formula & space group & case & lab value & theory & remark & calculated E_g^dir [eV] \\
\hline
Ge3Se2S4 & #2 & - & - & HSE06@PBE & - & 1.173 \\
BaPbSn2O6 & #123 & uniaxially strained by +0.8% along [110] & - & r2SCAN+rVV10 & - & 2.682 \\
beta-Pb3P2O8 & #166 & +1% equibiaxial strain in (11-20) & - & HSE06@PBE & - & 4.735 \\
Sc2LaAlO6 & #146 & - & - & PBE0 & - & 6.670 \\
HfSnSiGeO8 & #119 & - & - & HSE06@PBE & - & 4.778 \\
AlB7N8 & Cmm2 & -2% uniaxial strain along [001] & - & GFN1-xTB (tight binding) & doubtful: it relaxed to a cell whose proportions differ from the given one's by over 8% & 2.558 \\
Pb3ZrTi2O9 & P4mm & - & - & GGA-PBE & - & 2.800 \\
HfZrO4 & Pc & at 2.5 GPa & - & HSE03 & - & 5.262 \\
LuBi2O4Cl & P4/mmm & -1% biaxial strain in the (001) plane & - & HSE06@PBE & - & 3.020 \\
HfGeSi4N8 & #6 & -2.4% equibiaxial strain in (001) & - & HSE06@PBE & - & 3.927 \\
W2S3Se & #8 & -2% equibiaxial strain in (100) & - & PBE0 & - & 2.590 \\
CuInW2O8 & P2 & -1% uniaxial strain along [001] & - & GW (G0W0 from PBE) & - & 1.202 \\
SbGaSe2Te & - & two-dimensional structure, ε_biax = -0.5% in plane & - & PW91 & doubtful: the gap is so narrow that the bands may be crossed or inverted & 0.915 \\
Ga3Al3As2Sb4 & Cm & - & - & MS2 & - & 0.716 \\
HfSnO4 & Cmmm & - & - & GGA-PBE & - & 2.152 \\
InAs & - & uniaxially strained by +1.5% along [111] & unstrained InAs (sphalerite, F-43m): band gap 0.36 eV (at Γ) & HSE & - & 0.301 \\